DFT results

We ran r2SCAN meta-GGA on Hf6MnSn2 (P-62m) and found that its N(EF) with SOC is 0.64 per eV per atom.

When TcRe (P-6m2, no. 187) is calculated with r2SCAN meta-GGA, the N(EF) with SOC is 0.78 per eV per atom.

When Bi3Te2Se2 (C2/m) is calculated with r2SCAN+rVV10, the N(EF) with SOC is 0.35 per eV per atom.

We ran r2SCAN meta-GGA on Bi2Pd5 (Cccm, no. 66) and found that its N(EF) with SOC is 0.50 per eV per atom.

We ran r2SCAN meta-GGA on Ca5Pt2Sn (I4/mcm) and found that its N(EF) with SOC is 0.50 per eV per atom.

When Bi3In12Zn (P4/mmm, no. 123) is calculated with r2SCAN meta-GGA, the N(EF) with SOC is 0.45 per eV per atom.

We ran r2SCAN meta-GGA on Pt4Si (I4/m, no. 87) and found that its N(EF) with SOC is 0.54 per eV per atom and its atomization energy per atom with SOC is 5.38 eV atom⁻¹.

We ran r2SCAN meta-GGA on Ir3RuLa2 (P6_3/mmc, no. 194) and found that its N(EF) with SOC is 0.62 per eV per atom and its atomization energy per atom with SOC is 6.11 eV atom⁻¹.

We ran r2SCAN meta-GGA on PuMn2Na3S6 (C2/m, no. 12) and found that its N(EF) with SOC is 0.33 per eV per atom.

When Y6PtSe3S2 (C2/m) is calculated with r2SCAN meta-GGA, the N(EF) with SOC is 0.40 per eV per atom.

When La2MgPt3Al4 (P-4m2) is calculated with r2SCAN meta-GGA, the N(EF) with SOC is 0.59 per eV per atom and the atomization energy per atom with SOC is 4.90 eV atom⁻¹.

We ran r2SCAN+rVV10 on Nb5RhTe12 (C2/m, no. 12) and found that its N(EF) with SOC is 0.46 per eV per atom.

We ran r2SCAN meta-GGA on PtNi3Si4 (Pm, no. 6) and found that its N(EF) with SOC is 0.27 per eV per atom and its atomization energy per atom with SOC is 5.20 eV atom⁻¹.

We ran r2SCAN+rVV10 on ThLa4P5 (I4/m, no. 87) and found that its N(EF) with SOC is 0.22 per eV per atom.

We ran r2SCAN meta-GGA on Zn4PtLa2Ge3 (P-4m2, no. 115) and found that its N(EF) with SOC is 0.34 per eV per atom.

We ran r2SCAN meta-GGA on In3AuAg2Ca3 (P-62m, no. 189) and found that its N(EF) with SOC is 0.54 per eV per atom.

We ran r2SCAN meta-GGA on SnPd2Ca (P6_3/mmc, no. 194) and found that its N(EF) with SOC is 0.52 per eV per atom.

We ran r2SCAN+rVV10 on IrAg2CsCl8 (P-1, no. 2) and found that its N(EF) with SOC is 0.51 per eV per atom.

We ran r2SCAN meta-GGA on Mn11HfB (P1, no. 1) and found that its N(EF) with SOC is 0.64 per eV per atom and its atomization energy per atom with SOC is 3.66 eV atom⁻¹.

When PtHf6As2 (P-62m, no. 189) is calculated with r2SCAN meta-GGA, the N(EF) with SOC is 0.53 per eV per atom.

We ran r2SCAN+rVV10 on In2AuTe (R-3m, no. 166) and found that its N(EF) with SOC is 0.38 per eV per atom.

When Au2LaGe2 (P4/nmm, no. 129) is calculated with r2SCAN meta-GGA, the N(EF) with SOC is 0.31 per eV per atom.

When Pt3CrV (C2/c, no. 15) is calculated with r2SCAN meta-GGA, the N(EF) with SOC is 0.73 per eV per atom and the atomization energy per atom with SOC is 5.20 eV atom⁻¹.

We ran r2SCAN meta-GGA on Sn4NbHf (I4/mcm, no. 140) and found that its N(EF) with SOC is 0.59 per eV per atom.

We ran r2SCAN meta-GGA on ZnAuZrMg (F-43m, no. 216) and found that its N(EF) with SOC is 0.37 per eV per atom.

We ran r2SCAN meta-GGA on Nb3V3Sn2 (R32) and found that its N(EF) with SOC is 0.76 per eV per atom.

When InFrO (Cmce, no. 64) is calculated with r2SCAN+rVV10, the N(EF) with SOC is 0.018 per eV per atom.

We ran r2SCAN meta-GGA on Ga5Pt3Si (C2/c, no. 15) and found that its N(EF) with SOC is 0.37 per eV per atom.

When SnIn2Se (I-42d, no. 122) is calculated with r2SCAN+rVV10, the N(EF) with SOC is 0.00 per eV per atom.

When AuSc5Sb2 (Pbam, no. 55) is calculated with r2SCAN meta-GGA, the N(EF) with SOC is 0.70 per eV per atom.

When Hf3Co8Au (P3m1) is calculated with r2SCAN meta-GGA, the N(EF) with SOC is 0.98 per eV per atom.

When BiCaSr (P4/nmm, no. 129) is calculated with r2SCAN+rVV10, the N(EF) with SOC is 0.13 per eV per atom.